Computed values

r2SCANh run on tetragonal magnesium hafnium titanium nitride (Mg16Hf15TiN32) [P-4m2] finished: calculated band gap with SOC = 1.62 eV, crystal density = 8.38 g/cc, decomposition energy (negative if stable) = 6 meV per atom
HSE06 hybrid DFT run on triclinic LiAg3Mg4Zn4Al4O16 [P1] finished: calculated band gap with SOC = 2.72 eV
HSE06 hybrid DFT run on tetragonal Ba7Ca(O2)8 [I-42m] finished: calculated band gap with SOC = 4.12 eV
HSEsol run on Mg13InTe7Se7 [R3] finished: calculated band gap with SOC = 0.93 eV, crystal density = 3.76 g/cc, decomposition energy (negative if stable) = 76 meV per atom
HSE06 hybrid DFT run on orthorhombic Ba2SrBi6Ta6O27 [Immm] finished: calculated band gap with SOC = 3.12 eV
HSE06 hybrid DFT run on rhombohedral Tl23Cd(P2O7)6 [R3] finished: calculated band gap with SOC = 1.65 eV
B3LYP run on monoclinic palladium hafnium tin oxide (PdHf18Sn5O48) [C2] finished: calculated band gap with SOC = 3.74 eV, crystal density = 8.69 g/cc, decomposition energy (negative if stable) = 45 meV per atom
r2SCANh run on triclinic PbBi7PdGa15O36 [P1] finished: calculated band gap with SOC = 2.59 eV, crystal density = 7.28 g/cc, decomposition energy (negative if stable) = 8 meV per atom
r2SCANh run on Cu4Mg8Al3SiSe16 [Cmm2] finished: calculated band gap with SOC = 1.34 eV, crystal density = 3.95 g/cc, decomposition energy (negative if stable) = 62 meV per atom
HSE06 hybrid DFT run on tetragonal ZnIn8Al6SiP16 [P-4] finished: calculated band gap with SOC = 1.97 eV
HSE06 hybrid DFT run on cubic Rb17Na6InAl8F48 [Fm-3m] finished: calculated band gap with SOC = 4.92 eV
B3LYP run on rhombohedral calcium tin tungsten oxide (Ca16Sn15WO48) [R3] finished: calculated band gap with SOC = 1.35 eV, crystal density = 5.12 g/cc, decomposition energy (negative if stable) = 31 meV per atom
HSE06 hybrid DFT run on triclinic Ca11CdW2O12F12 [P1] finished: calculated band gap with SOC = 4.81 eV
r2SCANh run on Ag15BiAl16Se24S8 [P1] finished: calculated band gap with SOC = 1.64 eV, crystal density = 4.80 g/cc, decomposition energy (negative if stable) = 34 meV per atom
r2SCANh run on tetragonal Tl4Sr8AlNb10ReO40 [P4/m] finished: calculated band gap with SOC = 1.69 eV, crystal density = 5.96 g/cc, decomposition energy (negative if stable) = 30 meV per atom
HSE06 hybrid DFT run on cubic magnesium cadmium zinc oxide (Mg6CdZnO8) [Fm-3m] finished: calculated band gap with SOC = 3.48 eV, crystal density = 4.72 g/cc, decomposition energy (negative if stable) = 74 meV per atom
HSE06 hybrid DFT run on monoclinic Sr16CrTe15O64 [P2] finished: calculated band gap with SOC = 2.79 eV
HSE06 hybrid DFT run on Cs4Ta3VN8 [P-4] finished: calculated band gap with SOC = 2.39 eV
LAK run on tetragonal SrMg3Be4Si8P16 [P-4] finished: calculated band gap with SOC = 1.26 eV
r2SCANh run on monoclinic Ba23SnN8F24 [Cm] finished: calculated band gap with SOC = 2.07 eV, crystal density = 5.05 g/cc, decomposition energy (negative if stable) = 80 meV per atom
HSE06 hybrid DFT run on triclinic Ga8Ti8O27S [P1] finished: calculated band gap with SOC = 3.67 eV, crystal density = 4.35 g/cc, decomposition energy (negative if stable) = 99 meV per atom
HSE06 hybrid DFT run on Ba16W7ReO39N [Cm] finished: calculated band gap with SOC = 2.80 eV, crystal density = 7.26 g/cc, decomposition energy (negative if stable) = 24 meV per atom
r2SCANh run on CuZn6Be6SnS14 [P1] finished: calculated band gap with SOC = 1.31 eV, crystal density = 3.62 g/cc, decomposition energy (negative if stable) = 90 meV per atom
r2SCANh run on Zn16Sn15TeO48 [P1] finished: calculated band gap with SOC = 1.68 eV, crystal density = 6.89 g/cc, decomposition energy (negative if stable) = 50 meV per atom